{"formula": "Cu₂GaSc", "sg": "P6₃/mmc", "xc": "r²SCAN", "magnitude of e²qQ/h at the Cu site [MHz]": 4.54, "highest nuclear quadrupole resonance frequency of copper [MHz]": 2.27, "gallium electric field gradient (V_zz) [×10²¹ V/m²]": 11.0, "EFG asymmetry parameter η at the Ga site": 0.00, "magnitude of e²qQ/h at the Ga site [MHz]": 45.6, "highest nuclear quadrupole resonance frequency of gallium [MHz]": 22.8}
{"formula": "CaF₅Sc", "sg": "C2/c", "xc": "r²SCAN", "elastic stiffness constant C46 [GPa]": -9.4}
{"formula": "RbS₄SbSr", "sg": "P2₁/m", "xc": "HSE06", "calculated electronic band gap [eV]": 3.08}
{"formula": "Na₂TiSi₄O₁₁·2H₂O", "sg": "P2₁/c", "xc": "r²SCAN", "effective mass of holes at 8° to the c-axis [m_0]": 6.2, "hole mass along the b-axis [m_0]": 27, "hole effective mass at 8 degrees from the direction perpendicular to the bc plane [m_0]": 30}
{"formula": "In₂Sc₅Zr", "sg": "Pbam", "xc": "r²SCAN", "m(Zr) [μB]": 0.79, "m(In) [μB]": -0.07}
{"formula": "Ba₃Nb₂O₉V", "sg": "P3̄m1", "xc": "r²SCAN+U", "bulk modulus B [GPa]": 146}
{"formula": "SSbSc₂", "sg": "R3m", "xc": "r²SCAN", "g(E_F) [per eV per atom]": 0.56}
{"formula": "GePb₄Te₅", "sg": "I4", "xc": "r²SCAN+rVV10", "effective mass of conduction electrons within the a–b plane [m_0]": 0.23, "electron effective mass along c [m_0]": 0.39}